{"compound": "trigonal SiSSe", "space_group": "P3m1", "method": "PBE+D3(BJ)", "softest optical mode frequency at q = 0 (negative if unstable) [cm-1]": 177.8, "direction-averaged optical dielectric constant": 8.631}
{"compound": "trigonal CdHgS2", "space_group": "P3m1", "system": "+2% [0001] uniaxial strain, lateral dimensions fixed", "method": "DFT-PBE", "softest optical mode frequency at q = 0 (negative if unstable) [cm-1]": 33.72}